Formula, Case, Method, Remark, BE(Zn 2p3/2) relative to E_vac of the surface prior to adsorption (single-line experimental calibration) [eV]
hydroxylated wz-ZnO(0001) (5.6 μ-OH nm⁻²), "surface Zn atom (bonded to 4 O; 1.3 Å below the adsorbate-free surface's top heavy atom) beside intact adsorbed trisilylamine, surface coverage 0.92 nm⁻²", PBEsol ΔSCF on r2SCAN+rVV10 geometries, "its lab check passed, but had no case like this; the slab has an unscreened polarization field; the slab's own field lowers the top's lines by roughly 0.2 eV against the substrate's; its calibration, in a metal, may not carry over; at best metastable, as a reacted form is lower; a bond of the surface opens", 1024.29